We ran r2SCAN+rVV10 on the monoclinic P21/c structure of ZrO<sub>2</sub> doped with aluminum on 12.5% of the cation sites, compensated by vacancies on 3.12% of the O sites, the dopants being clustered on neighbouring sites (no external stress, supercell composition Zr<sub>28</sub>Al<sub>4</sub>O<sub>62</sub>) and found that its Al effective coordination number is 5.1, its average bond length of Al is 1.908 Å, its Zr effective coordination number is 6.5, its average bond length of Zr is 2.130 Å, its O effective coordination number is 3.3 and its average bond length of O is 2.099 Å.